When H2O adsorbed on a full inhibitor layer of acetic acid (bound by AcOH + OH* → C2H3O2* + H2O; 5.6 per nm²) on Cu2O(100) with bridging OH at an areal density of 5.6/nm², standing in for copper's native oxide (surface cell area 1.43 nm², p = 10 Pa) is calculated with transition-state theory on HSE06-D3(BJ)//r²SCAN+rVV10 (remark: r2SCAN+rVV10 missed its lab check on layers' densities and losses; the reference surface relaxed to a lower form), the log10 θ_mol,eq (fractional, non-reactive) at 250 °C is -10.2. We ran B2GP-PLYP-D3(BJ)//ωB97X-D3(BJ) on the MoO2Cl + I channel of gas-phase MoO2ClI dissociation (remark: not checked against measurements) and found that its bond strength (BDE, 0 K) is 3.15 eV. We ran optB88-vdW//rev-vdW-DF2 on the reaction star-C4* → CCC* + C* on Al/Ni-terminated NiAl(110) (star-C4: three bare carbon atoms around a fourth) (remark: the same calculation in rev-vdW-DF2 missed its lab check) and found that its activation energy (Ea) relative to the adsorbed reactant state is 0.73 eV. When gas-phase W(C2H4)(CO)4 fragmentation yielding W(CO)4 and C2H4 is calculated with ωB97M-V//ωB97X-D3(BJ) (remark: not checked against measurements), the bond strength (BDE, 0 K) is 1.77 eV. When the gas-phase reaction SiCl3(NHEt) → SiCl3(NH2) + C2H4 is calculated with CCSD(T)//PBE0-D3(BJ) (remark: not checked against measurements), the reaction enthalpy at 298 K is 67.6 kJ mol⁻¹. When HfO2 in the tetragonal P42/nmc phase with 3.12% silicon and 3.12% tin substitution on the cation sublattice (0 GPa, Hf30SiSnO64 quasirandom supercell, single configuration) is calculated with hybrid DFT (HSE06) (remark: not checked against measurements; the tetragonal cell is distorted, and is tetragonal only on average), the mean electronic dielectric constant is 4.37. We ran spin-polarized r²SCAN+rVV10 on geometries relaxed without spin on a wurtzite Al0.67Sc0.33N(0001) film sandwiched between two Pt(111) electrodes under short-circuit boundary conditions (8 cation planes thick, ordered alloy with zigzag chains of the rarer cation, fcc Pt strained to fit the film, abrupt single-domain model, with 2/3 N added for each outermost cation at its top interface, polarized toward the top interface) (remark: not checked against measurements; includes any change in the interface's reconstruction) and found that its nitrogen addition energy measured from the stoichiometric interface, with an uncorrected N2 reference at 0 K is 0.54 eV per N added. When Al substituting for Ti at the coincidence interface of C54 TiSi2(001) with Ru(0001) (one solute atom per 0.79 nm², matched at 1:3 surface cells, rotated by 29.9°, Ru strained by 2% and 1.4%, with a the shortest axis and c the longest) is calculated with RPBE (remark: not checked against measurements; an idealized interface, with no sites tried inside the Ru), the segregation energy at the most stable site, relative to a substitutional site in bulk TiSi2 (negative = favorable segregation) is -1.74 eV. When gaseous TaCl3(NH2)⁻ (singlet, anion of: amidotrichlorotantalum) is calculated with ωB97M-V//ωB97X-D3(BJ) (remark: spin-contaminated), the ΔE_elec(triplet − singlet) is 0.16 eV. We ran PBE0-D3(BJ)//ωB97X-D3(BJ) on the product-side complex on the gas-phase ligand-exchange pathway from ZrCl4 + Al(CH3)3 to Zr(CH3)Cl3 + Al(CH3)2Cl (multiplicity = 1) (remark: not checked against measurements) and found that its enthalpy minus the summed enthalpies of the isolated reactants, all at 298 K is -77.7 kJ mol⁻¹. When the aqueous cleavage of the Si-Si bond of Si(OH)F2-SiH3 (a cluster model of silicon) by OH⁻ (3 further explicit waters, etchant at 1 mol/L, associative path) is calculated with PBE0-D3(BJ)/SMD//B3LYP-D4 (remark: this method missed its lab check; the change with temperature is unreliable), the log10 of the reaction rate per bond in 1/s from the Eyring equation at 80 °C with 1 M etchant is 5.2. We ran harmonic transition-state theory on r²SCAN+rVV10//rev-vdW-DF2 on the reaction Ti(CH3CH(CH3)O)4* → Ti(CH3CH(CH3)O)3* + CH3CH(CH3)O* on N/Ti-terminated TiN(100) (remark: the same calculation in rev-vdW-DF2 missed its lab check on barriers) and found that its log₁₀ of the forward rate constant kf (s⁻¹) at 200 °C is -4.4, its log₁₀ of the forward rate constant kf (s⁻¹) at 300 °C is -1.2, its log₁₀ of the forward rate constant kf (s⁻¹) at 400 °C is 1.0, its log10 kb (s⁻¹ per site, unit coverages) at 300 °C is 8.6 and its log10 of the reactive sticking probability at 300 °C is 0.0. When an O atom (bonded to 1 In, 1 Ga and 1 Zn at 1.84 to 2.09 Å) in amorphous InGaZnO4 of low density (5.53 g/cm³) (defect-free, quenched sample 7) is calculated with LAK on r²SCAN geometries (remark: such values missed their lab check; a learned potential made the glass), the ¹⁷O quadrupolar coupling constant C_Q is 3.52 MHz. We ran HSE06 on r²SCAN+rVV10 geometries on indium-doped Al0.67Sc0.33N, hexagonal BN-like polymorph with planarity enforced, 2.08% cation-site doping (0 GPa, Al31Sc16InN48 quasirandom supercell, single configuration) (remark: not checked against measurements) and found that its VBM relative to wurtzite, aligned at the anions is 1.30 eV and its conduction-band offset relative to the wurtzite phase, aligned at the anions is -0.54 eV. When adsorbed MoO2(C2H4)F on Mo(110) is calculated with rev-vdW-DF2 (remark: this method missed its lab check), the reaction energy of formation from solid molybdenum and the gases CH4, HF, H2O and H2 is -2.68 eV. We ran LDA on r²SCAN+rVV10 geometries on wurtzite ZnS, 180° domain wall, (21-30) wall plane (IDB* wall with one kink per 2.5 unit cells, moving by kink propagation, -2% biaxial strain in the basal plane) (remark: not checked against measurements) and found that its σDW is 238.8 mJ/m² and its areal energy barrier for rigid domain-wall motion by one step is 115.2 mJ/m². We ran r²SCAN+rVV10 on SiF4 adsorbed on amorphous SiO2 with 4.1 Si-CH3 per nm² (coverage 0.69 per nm², intact) (remark: not checked against measurements; one small patch, and a learned potential made the glass) and found that its adsorption energy (negative if bound) is -0.42 eV. When CoH(PF3)2* → CoH(PF3)* + PF3* on Al/Co-terminated CoAl(110) is calculated with RPBE//rev-vdW-DF2 (remark: the program warned about an electronic state; no saddle, as the path falls straight to the products; the top lies below the separated reactants or products), the Ea along the proposed path (from the adsorbed reactant) is -0.17 eV. When the Ca + I system (two neutral atoms in free space) (lowest state found, E(AB) − E(A) − E(B)) is calculated with scalar-relativistic PBE0 (remark: not checked against measurements), the E_int at R = 0.6 Å is 1043.9 eV, the E_int at R = 0.7 Å is 624.7 eV, the E_int at R = 0.8 Å is 400.9 eV, the E_int at R = 0.9 Å is 269.4 eV, the E_int at R = 1 Å is 185.9 eV and the E_int at R = 1.1 Å is 128.8 eV. When polar orthorhombic (Pca21) Hf0.5Zr0.5O2 with Ca on 3.12% of the cation sites and compensating vacancies on 1.56% of the O sites ((111) film, 0% biaxial strain, Zr16Hf15CaO63 SQS cell, homogeneous polarization switching via Pbcm with O crossing the cation planes) is calculated with DFT (r2SCAN) (remark: not checked against measurements), the ferroelectric switching energy barrier is 162.4 meV per formula unit, the relative energy of the reversed state (initial state = 0, dopants not redistributed) is 0.8 meV per formula unit and the half the switched polarization along c is 67.1 μC/cm2. When tetragonal BaOs2P2 in #139 (DFT-r2SCAN optimised crystal structure) is calculated with r²SCAN + spin-orbit coupling + Boltzmann transport with a constant mean free path (remark: not checked against measurements), the orbital magnetoresistance with the field perpendicular to the current (three-axis average, field × mean free path = 100 T nm) is 0.43 %, the orbital magnetoresistance with the field perpendicular to the current (three-axis average, field × mean free path = 1000 T nm) is 29 %, the orbital Δρ/ρ (B ∥ I, three-axis average, Bℓ = 100 T nm) is 0.098 % and the orbital Δρ/ρ (B ∥ I, three-axis average, Bℓ = 1000 T nm) is 4.0 %. We ran DFT (r2SCAN) on Ga replacing W at the peak of the γ-surface path for a 1/2[11-1] displacement on (112) in cubic tungsten in #229 (remark: not checked against measurements) and found that its segregation energy at the site closest to the fault plane (negative = bound) is -1.007 eV. When substitutional Zn in silicon (total magnetic moment 1 μB for q = -1 and 0 μB for q = -2) is calculated with HISS (remark: this level is far from its measurements), the ΔQ (-1/-2) is 1.52 amu^½ Å and the maximum ionic displacement between the -1 and -2 charge states is 0.12 angstrom. We ran DFT (PBEsol) on an Ir-for-Ni substitution in cubic nickel disilicide in #225 (remark: not checked against measurements) and found that its isotropic elastic dipole (positive for lattice expansion) is 5.7 eV.